DFT-r2SCAN predicts that As on Si's site next to interstitial H in α-quartz SiO2 (P3221) (charge 0, C1 symmetry, atom: the defect's H, with 1 O as neighbours) has a largest wavenumber from the one-atom partial Hessian (rest of the lattice frozen) of 3475 1/cm, a single-atom vibrational frequency along the axis of intermediate stiffness with all other atoms frozen of 890 1/cm and a single-atom vibrational frequency in the softest direction with all other atoms frozen of 642 1/cm.